Computed values

Q: What does r2SCAN+rVV10 give for cubic KMgF3 (100)/cubic LiF (100)?
A: The separation work is 1.14 J/m², the closest atomic contact across the interface is 2.01 Å and the interface dipole potential is 0.0217 eV.

Q: What does r2SCAN+rVV10 give for Cl1 F2 In3 in P2_1/m, monoclinic?
A: The bulk modulus K is 23 GPa.

Q: What does r²SCAN give for Hf4 Os3 Zn1 in R-3m, rhombohedral?
A: The formation energy per atom is -0.64 eV per atom.

Q: What does r2SCAN+rVV10 give for cubic NaBr (100)/tetragonal Ba2SnO4 (001)?
A: The separation work is 0.641 J/m², the closest atomic contact across the interface is 2.47 Å and the interface dipole potential is 2.07 eV.